SnK2As2S6 (space group P-3, #147)
functional: r2SCAN+rVV10
indirect-gap exciton binding energy corrected for screening by lattice polarization: 0.1146 eV
ground-state exciton binding energy including lattice screening: 0.1146 eV
radius of the lowest-energy exciton including ionic screening: 7.4 Å
phonon energy at which the cumulative ionic screening reaches 90% of its total: 45 meV
relative reduction in binding energy of the lowest exciton (direct or indirect) due to ionic screening: 41 %